Simulation summary

Formula, Symmetry, System, Functional, Remark, Result
lutetium monosilicide (LuSi), Cmcm, "Lu(i) defect, lowest-energy non-dumbbell interstitial found, in an open site", RPBE + dilute-defect thermodynamics with r2SCAN vibrations, not checked against measurements, "log₁₀ of the thermal-equilibrium defect concentration per lattice site at 400 °C at exact stoichiometry -47.1; log10 ceq (per lattice site) at 400 °C, Lu-rich by 0.2 at.% -36.2; log10 ceq (per lattice site) at 400 °C, Si-rich by 0.2 at.% -53.9"
pentatungsten trisilicide (W5Si3), I4/mcm, "W on Si's site paired with interstitial Si, lowest-energy configuration found", PBEsol + dilute-defect thermodynamics with r2SCAN vibrations, not checked against measurements, "log₁₀ of the thermal-equilibrium defect concentration per lattice site at 400 °C at exact stoichiometry -34.8; log10 ceq (per lattice site) at 400 °C, Si-rich by 0.2 at.% -37.0; log10 ceq (per lattice site) at 400 °C, W-rich by 0.2 at.% -33.7"